Simulation summary

alpha-gallium(III) nitride, point defect As_i, in the q = +3 charge state by DFT-HSE06 => distance from As to Ga (the nearest Ga) 2.45 Å, stretching force constant between As and Ga (the nearest Ga) 9.6 eV/Å², distance from As to Ga (the 2nd nearest Ga) 2.50 Å, stretching force constant between As and Ga (the 2nd nearest Ga) 8.2 eV/Å², distance from As to Ga (the 3rd nearest Ga) 2.53 Å, stretching force constant between As and Ga (the 3rd nearest Ga) 9.0 eV/Å²